compound & case & method & remark & ¹⁷O isotropic hyperfine coupling constant [MHz] & smallest-magnitude ¹⁷O A-tensor principal component [MHz] & intermediate-magnitude principal component of the oxygen-17 hyperfine interaction [MHz] & largest-magnitude principal component of the oxygen-17 hyperfine interaction [MHz] \\
\hline
amorphous In-Zn oxide (In:Zn = 1:2) & O atom (neighbours Zn at 2.08 Å (which has 5 O), Zn at 2.09 Å (4 O), In at 2.12 Å (5 O), In at 2.12 Å (6 O); 2.42 Å from the defect) at interstitial H (charge 0; as H on metal; nearest metals Zn at 1.8 Å, Zn at 1.8 Å, Zn at 1.9 Å, Zn at 2.8 Å and In at 3.2 Å) & HSE06 on r2SCAN geometries & a learned potential made the glass; this form is never the stable one in HSE06 & -29.6 & -13.6 & -13.7 & -61.4 \\
amorphous In-Ga-Zn oxide (In:Ga:Zn = 4:2:3) & O atom (neighbours Ga at 1.87 Å (which has 3 O), Zn at 2.07 Å (5 O), In at 2.12 Å (6 O), In at 2.31 Å (6 O); 3.12 Å from the defect) at an O vacancy (charge +1; the missing O was bonded to 1 In, 1 Ga and 1 Zn; nearest metals Ga at 1.9 Å, Zn at 2.3 Å, In at 2.6 Å, Zn at 3.0 Å and In at 3.5 Å) & LAK on r2SCAN geometries & not checked against measurements; a learned potential made the glass; it may ionize in a larger cell; this form is never the stable one in HSE06 & -46.2 & -36.5 & -36.7 & -65.4 \\
amorphous In-Zn oxide (In:Zn = 1:3) & O atom (neighbours Zn at 1.97 Å (which has 4 O), Zn at 1.99 Å (4 O), Zn at 2.00 Å (4 O), Zn at 2.17 Å (5 O); 2.41 Å from the defect) at interstitial H (charge 0; as H on metal; nearest metals Zn at 1.8 Å, Zn at 1.8 Å, Zn at 2.4 Å, Zn at 3.0 Å and Zn at 3.1 Å) & LAK on r2SCAN geometries & a learned potential made the glass; the structure isn't a minimum in HSE06; this form is never the stable one in HSE06 & -36.8 & -8.5 & -8.8 & -93.1 \\
InGaZnO$_{4}$ (amorphous, low density, 4.75 g/cm³) & O atom (neighbours Zn at 2.02 Å (which has 3 O), Zn at 2.08 Å (3 O), In at 2.16 Å (5 O), In at 2.16 Å (5 O); 2.65 Å from the defect) at an O vacancy holding two H (charge +1; as two H on metals; the missing O was bonded to 1 In and 3 Zn; nearest metals Zn at 1.8 Å, In at 2.0 Å, Zn at 2.1 Å, Zn at 3.0 Å and Zn at 3.1 Å) & r²SCAN & a learned potential made the glass; the structure isn't a minimum in HSE06; this form is never the stable one in HSE06 & -2.8 & 3.1 & 3.3 & -14.8 \\
amorphous Ga-Zn oxide (Ga:Zn = 5:1) & O atom (neighbours Ga at 1.84 Å (which has 4 O), Ga at 1.85 Å (3 O), Zn at 2.08 Å (4 O); 2.9 Å from the defect) at an O vacancy (charge +1; the missing O was bonded to 2 Ga and 1 Zn; nearest metals Ga at 1.9 Å, Ga at 2.0 Å, Zn at 2.5 Å, Ga at 3.0 Å and Ga at 3.2 Å) & HSE06 on r2SCAN geometries & not checked against measurements; a learned potential made the glass; this form is never the stable one in HSE06 & -81.0 & -61.0 & -62.0 & -120 \\
amorphous InGaZnO_x (In/Ga/Zn molar ratio 1/1/2) & O atom (neighbours Ga at 1.85 Å (which has 4 O), Ga at 1.86 Å (3 O), In at 2.13 Å (6 O); 2.84 Å from the defect) at an O vacancy (charge +1; the missing O was bonded to 1 Ga and 3 Zn; nearest metals Ga at 1.6 Å, Zn at 2.0 Å, Zn at 2.1 Å, Zn at 2.3 Å and Zn at 3.3 Å) & LAK on r2SCAN geometries & not checked against measurements; a learned potential made the glass; this form is never the stable one in HSE06 & -36.9 & -27.6 & -27.7 & -55.4 \\
amorphous InGaZnO_x (In/Ga/Zn molar ratio 1/3/2) & O atom (neighbours Ga at 1.84 Å (which has 3 O), Ga at 2.04 Å (4 O), Zn at 2.11 Å (5 O), In at 2.34 Å (5 O); 2.87 Å from the defect) at an O vacancy (charge +1; the missing O was bonded to 2 Ga and 1 Zn; nearest metals Ga at 1.8 Å, Ga at 1.8 Å, Zn at 2.1 Å, Ga at 2.9 Å and Zn at 3.5 Å) & HSE06 on r2SCAN geometries & not checked against measurements; a learned potential made the glass; this form is never the stable one in HSE06 & -32.4 & -20.6 & -20.8 & -55.9 \\
amorphous Ga-Zn mixed oxide with a molar Ga-to-Zn ratio of 1:5 & O atom (neighbours Zn at 1.85 Å (which has 3 O), Zn at 1.89 Å (4 O), Zn at 1.89 Å (4 O); 3.14 Å from the defect) at interstitial H (charge 0; as H on metal; nearest metals Zn at 1.7 Å, Zn at 1.8 Å, Zn at 3.1 Å, Zn at 3.3 Å and Ga at 3.3 Å) & LAK on r2SCAN geometries & a learned potential made the glass; the structure isn't a minimum in HSE06; this form is never the stable one in HSE06 & -14.8 & -2.3 & -2.6 & -39.4 \\
amorphous InGaZnO_x (In/Ga/Zn molar ratio 2/1/2) & O atom (neighbours Ga at 1.84 Å (which has 3 O), In at 2.17 Å (6 O), Zn at 2.19 Å (5 O), In at 2.34 Å (6 O); 3.02 Å from the defect) at an O vacancy (charge +1; the missing O was bonded to 2 Ga and 1 Zn; nearest metals Ga at 1.7 Å, Zn at 2.0 Å, Ga at 2.3 Å, Zn at 3.0 Å and In at 3.1 Å) & LAK on r2SCAN geometries & not checked against measurements; a learned potential made the glass; it may ionize in a larger cell; this form is never the stable one in HSE06 & -53.5 & -42.7 & -42.9 & -74.9 \\
amorphous Ga-Zn mixed oxide with a molar Ga-to-Zn ratio of 1:1 & O atom (neighbours Ga at 1.82 Å (which has 3 O), Ga at 1.88 Å (4 O), Zn at 2.04 Å (4 O); 3.07 Å from the defect) at an O vacancy (charge +1; the missing O was bonded to 2 Ga and 1 Zn; nearest metals Ga at 1.9 Å, Zn at 2.2 Å, Ga at 2.9 Å, Ga at 3.0 Å and Ga at 3.6 Å) & r²SCAN & not checked against measurements; a learned potential made the glass; this form is never the stable one in HSE06 & -45.1 & -28.6 & -29.3 & -77.4 \\
amorphous In-Zn mixed oxide with a molar In-to-Zn ratio of 1:1 & O atom (neighbours Zn at 2.01 Å (which has 4 O), Zn at 2.03 Å (4 O), Zn at 2.09 Å (4 O), In at 2.24 Å (5 O); 2.35 Å from the defect) at interstitial H (charge 0; as H on metal; nearest metals Zn at 1.8 Å, Zn at 1.8 Å, Zn at 2.9 Å, Zn at 3.1 Å and In at 3.6 Å) & HSE06 on r2SCAN geometries & a learned potential made the glass; this form is never the stable one in HSE06 & -50.0 & -12.0 & -12.0 & -126 \\
amorphous InGaZnO_x (In/Ga/Zn molar ratio 1/3/6) & O atom (neighbours Ga at 1.87 Å (which has 4 O), Zn at 1.98 Å (4 O), Ga at 2.21 Å (4 O), Zn at 2.21 Å (4 O), Zn at 2.49 Å (5 O); 2.88 Å from the defect) at an O vacancy (charge +1; the missing O was bonded to 1 Ga and 2 Zn; nearest metals Zn at 1.8 Å, Ga at 1.8 Å, Ga at 2.8 Å, Zn at 2.9 Å and Zn at 3.4 Å) & LAK on r2SCAN geometries & not checked against measurements; a learned potential made the glass; it may ionize in a larger cell; this form is never the stable one in HSE06 & -66.0 & -59.1 & -59.5 & -79.4 \\
amorphous Ga-Zn mixed oxide with a molar Ga-to-Zn ratio of 2:1 & O atom (neighbours Ga at 1.79 Å (which has 4 O), Zn at 1.93 Å (4 O), Zn at 1.98 Å (5 O); 2.39 Å from the defect) at interstitial H (charge 0; as H on metal; nearest metals Zn at 1.7 Å, Ga at 1.9 Å, Ga at 2.6 Å, Zn at 2.8 Å and Ga at 3.4 Å) & HSE06 on r2SCAN geometries & a learned potential made the glass; the structure isn't a minimum in HSE06; this form is never the stable one in HSE06 & -36.0 & -23.2 & -23.4 & -61.5 \\
amorphous In-Ga mixed oxide with a molar In-to-Ga ratio of 1:1 & O atom (neighbours Ga at 1.84 Å (which has 4 O), In at 2.16 Å (3 O), In at 2.17 Å (5 O); 3.11 Å from the defect) at interstitial H (charge 0; as a hydroxyl; nearest metals Ga at 2.4 Å, Ga at 2.6 Å, In at 2.7 Å, In at 2.8 Å and Ga at 2.8 Å) & LAK on r2SCAN geometries & not checked against measurements; a learned potential made the glass; this form is never the stable one in HSE06 & -48.9 & -37.4 & -37.6 & -71.7 \\
amorphous InGaZnO_x (In/Ga/Zn molar ratio 1/4/1) & O atom (neighbours Ga at 1.82 Å (which has 4 O), Ga at 1.85 Å (4 O), Zn at 2.05 Å (5 O); 2.32 Å from the defect) at interstitial H (charge 0; as H on metal; nearest metals Zn at 1.7 Å, Ga at 2.1 Å, Ga at 2.6 Å, Ga at 2.7 Å and Ga at 3.1 Å) & HSE06 on r2SCAN geometries & a learned potential made the glass; this form is never the stable one in HSE06 & -39.0 & -23.5 & -23.6 & -69.8 \\
amorphous Ga-Zn mixed oxide with a molar Ga-to-Zn ratio of 1:2 & O atom (neighbours Zn at 1.93 Å (which has 3 O), Zn at 2.04 Å (4 O), Zn at 2.07 Å (4 O), Zn at 2.11 Å (4 O); 2.14 Å from the defect) at an O vacancy (charge +1; the missing O was bonded to 4 Zn; nearest metals Zn at 1.8 Å, Zn at 2.2 Å, Zn at 2.2 Å, Zn at 2.5 Å and Zn at 3.3 Å) & r²SCAN & not checked against measurements; a learned potential made the glass; it may ionize in a larger cell; this form is never the stable one in HSE06 & -90.0 & -80.0 & -81.0 & -108 \\
amorphous Ga2O3 & O atom (neighbours Ga at 1.89 Å (which has 3 O), Ga at 1.91 Å (5 O), Ga at 2.22 Å (5 O), Ga at 2.32 Å (5 O); 3.08 Å from the defect) at an O vacancy holding one H (charge 0; as H on metal; the missing O was bonded to 3 Ga; nearest metals Ga at 1.7 Å, Ga at 1.8 Å, Ga at 2.1 Å, Ga at 3.4 Å and Ga at 3.4 Å) & LAK on r2SCAN geometries & not checked against measurements; a learned potential made the glass; this form is never the stable one in HSE06 & -41.1 & -27.2 & -27.5 & -68.7 \\
amorphous In-Ga mixed oxide with a molar In-to-Ga ratio of 1:5 & O atom (neighbours Ga at 1.87 Å (which has 4 O), Ga at 2.00 Å (4 O), In at 2.32 Å (6 O), In at 2.39 Å (5 O); 2.94 Å from the defect) at an O vacancy (charge +1; the missing O was bonded to 1 In and 2 Ga; nearest metals In at 2.0 Å, Ga at 2.0 Å, Ga at 3.1 Å, Ga at 3.1 Å and Ga at 3.5 Å) & HSE06 on r2SCAN geometries & not checked against measurements; a learned potential made the glass; this form is never the stable one in HSE06 & -100 & -88.0 & -89.0 & -123 \\
amorphous In-Ga-Zn oxide (In:Ga:Zn = 5:1:3) & O atom (neighbours In at 2.00 Å (which has 5 O), In at 2.04 Å (5 O), In at 2.09 Å (6 O); 2.96 Å from the defect) at an O vacancy (charge +1; the missing O was bonded to 3 In and 1 Zn; nearest metals Zn at 1.8 Å, In at 2.2 Å, In at 2.3 Å, In at 2.5 Å and In at 3.6 Å) & HSE06 on r2SCAN geometries & not checked against measurements; a learned potential made the glass; it may ionize in a larger cell; this form is never the stable one in HSE06 & -39.9 & -31.3 & -31.4 & -57.0 \\
amorphous InGaZnO_x (In/Ga/Zn molar ratio 2/1/1) & O atom (neighbours In at 2.04 Å (which has 4 O), In at 2.15 Å (6 O), In at 2.20 Å (5 O), In at 2.24 Å (6 O); 2.71 Å from the defect) at an O vacancy (charge +1; the missing O was bonded to 3 In and 1 Ga; nearest metals In at 1.9 Å, Ga at 2.2 Å, In at 2.7 Å, In at 3.4 Å and In at 3.6 Å) & r²SCAN & not checked against measurements; a learned potential made the glass; this form is never the stable one in HSE06 & -60.6 & -51.0 & -51.3 & -79.4 \\
amorphous InGaZnO_x (In/Ga/Zn molar ratio 3/1/2) & O atom (neighbours Zn at 1.96 Å (which has 4 O), In at 2.04 Å (5 O), In at 2.10 Å (6 O); 2.44 Å from the defect) at interstitial H (charge 0; as H on metal; nearest metals Zn at 1.7 Å, In at 2.6 Å, In at 2.7 Å, Zn at 3.0 Å and Ga at 3.0 Å) & LAK on r2SCAN geometries & a learned potential made the glass; the structure isn't a minimum in HSE06; this form is never the stable one in HSE06 & -58.2 & -43.0 & -43.3 & -88.4 \\
amorphous In-Ga-Zn oxide (In:Ga:Zn = 2:3:1) & O atom (neighbours Ga at 1.83 Å (which has 4 O), Zn at 1.93 Å (5 O), In at 2.09 Å (4 O); 3.13 Å from the defect) at an O vacancy (charge +1; the missing O was bonded to 3 In; nearest metals In at 2.0 Å, In at 2.1 Å, In at 2.5 Å, Zn at 3.4 Å and Ga at 3.5 Å) & HSE06 on r2SCAN geometries & not checked against measurements; a learned potential made the glass; this form is never the stable one in HSE06 & -38.8 & -28.8 & -28.9 & -58.8 \\
amorphous InGaZnO_x (In/Ga/Zn molar ratio 1/2/1) & O atom (neighbours Ga at 2.02 Å (which has 5 O), Zn at 2.05 Å (4 O), In at 2.14 Å (6 O), Zn at 2.15 Å (5 O); 2.64 Å from the defect) at interstitial H (charge 0; as H on metal; nearest metals Zn at 1.8 Å, Ga at 2.2 Å, In at 3.2 Å, In at 3.3 Å and Ga at 3.3 Å) & r²SCAN & a learned potential made the glass; the structure isn't a minimum in HSE06; this form is never the stable one in HSE06 & -14.7 & -3.1 & -3.2 & -37.9 \\